{"formula": "intermetallic PtAuAgZn", "sg": "P4mm", "case": "Mn at the Pt position, 1 out of 8", "xc": "HSE", "electronic DOS in a window of about ±0.4 eV centered on the Fermi energy [states/eV per atom]": 0.243, "spin polarisation near the Fermi level [%]": -4.30, "total spin magnetic moment of the cell [μ_B]": 4.581, "largest single-site spin moment (m_max) [μ_B]": 4.506}
{"formula": "TiNb5Ge3", "sg": "R3", "xc": "LDA", "electronic DOS in a window of about ±0.4 eV centered on the Fermi energy [states/eV per atom]": 0.606}
{"formula": "Pt2Cu4Al9", "sg": "R3", "case": "Pb substituting for Pt (site 2 of 2), 1 in 4", "xc": "HSE", "electronic DOS in a window of about ±0.4 eV centered on the Fermi energy [states/eV per atom]": 0.233}
{"formula": "MgPd7Sb2As2", "sg": "C2/m", "xc": "r²SCAN", "electronic DOS in a window of about ±0.4 eV centered on the Fermi energy [states/eV per atom]": 0.422}
{"formula": "V5Mn6Al", "sg": "Immm", "case": "neutral Mn vacancy (next to 2 Al, 6 Mn and 6 V), 24-atom cell", "xc": "mBEEF", "remark": "doubtful", "electronic DOS in a window of about ±0.4 eV centered on the Fermi energy [states/eV per atom]": 0.561, "spin polarisation near the Fermi level [%]": -5.12, "total spin magnetic moment of the cell [μ_B]": 6.881, "largest single-site spin moment (m_max) [μ_B]": 3.096}
{"formula": "In6AsSb5", "sg": "P4mm", "case": "neutral Sb vacancy (site 1 of 5), 24-atom cell", "xc": "HISS", "electronic DOS in a window of about ±0.4 eV centered on the Fermi energy [states/eV per atom]": 0.344}
{"formula": "intermetallic TiPtAl", "sg": "P6_3/mmc", "xc": "r²SCAN", "electronic DOS in a window of about ±0.4 eV centered on the Fermi energy [states/eV per atom]": 0.695}
{"formula": "TaNbCAs", "sg": "P-3m1", "case": "Si substituting for As, 1 in 8", "xc": "GGA-PBEsol", "electronic DOS in a window of about ±0.4 eV centered on the Fermi energy [states/eV per atom]": 0.330}
{"formula": "intermetallic Sr3Zn8Ga3", "sg": "P-1", "xc": "HSE", "electronic DOS in a window of about ±0.4 eV centered on the Fermi energy [states/eV per atom]": 0.343}
{"formula": "V2Ru3In", "sg": "P4/mmm", "case": "neutral In-on-V antisite, 24-atom cell", "xc": "GGA-PBEsol", "electronic DOS in a window of about ±0.4 eV centered on the Fermi energy [states/eV per atom]": 0.822}
{"formula": "barium ruthenium copper oxide (Ba3RuCu2O9)", "sg": "P-3m1", "case": "neutral vacancy on the Ba sublattice (site 1 of 2), supercell of 30 atoms", "xc": "r²SCAN", "electronic DOS in a window of about ±0.4 eV centered on the Fermi energy [states/eV per atom]": 0.519, "spin polarisation near the Fermi level [%]": 26.89, "total spin magnetic moment of the cell [μ_B]": 0.875, "largest single-site spin moment (m_max) [μ_B]": 0.316}
{"formula": "rocksalt scandium monoselenide", "xc": "PBEsol+SOC", "electronic DOS in a window of about ±0.4 eV centered on the Fermi energy [states/eV per atom]": 0.640}
{"formula": "intermetallic La2PtZn3Ga4", "sg": "P-4m2", "case": "neutral vacancy on the Ga sublattice (site 2 of 3), supercell of 40 atoms", "xc": "GGA-PBEsol", "electronic DOS in a window of about ±0.4 eV centered on the Fermi energy [states/eV per atom]": 0.498}
{"formula": "platinum telluride (PtTe)", "sg": "R-3m", "case": "Mg at the Pt position, 7.14% Mg doping", "xc": "optB88-vdW", "electronic DOS in a window of about ±0.4 eV centered on the Fermi energy [states/eV per atom]": 0.497}
{"formula": "intermetallic Ir3Ga2Al", "sg": "P4/mmm", "xc": "BEEF-vdW", "remark": "doubtful: the average over energy may be far from the value at the Fermi level itself, and can even change the other way", "electronic DOS in a window of about ±0.4 eV centered on the Fermi energy [states/eV per atom]": 0.405}
{"formula": "intermetallic AuAg14Bi", "sg": "Amm2", "case": "neutral vacancy on the Ag sublattice (site 5 of 7), supercell of 32 atoms", "xc": "HSE", "electronic DOS in a window of about ±0.4 eV centered on the Fermi energy [states/eV per atom]": 0.264}